Simulation summary

InCu3Ga4O8 (indium copper gallium oxide) [Pmm2, #25], neutral V_Cu defect (site 2 of 3), 32-atom cell, chemical potentials of the pure elements / LDA (remark: doubtful: it includes the strain energy of another functional's geometry) / defect formation enthalpy ΔHf: 0.52 eV
In2Ga2PAs3 [Pm, #6], neutral F_i defect, 32-atom cell, chemical potentials of the pure elements / LDA (remark: doubtful: it includes the strain energy of another functional's geometry) / defect formation enthalpy ΔHf: -2.40 eV
Si4C [C2, #5], neutral V_Si defect (site 2 of 5), 40-atom cell, Si-rich growth conditions / PBEsol (remark: doubtful: the cell isn't fully relaxed) / defect formation enthalpy ΔHf: 2.93 eV
Sb3Te2S [P-3m1, #164], neutral B_i defect, 48-atom cell, chemical potentials of the pure elements / LDA (remark: doubtful: it includes the strain energy of another functional's geometry) / defect formation enthalpy ΔHf: 2.47 eV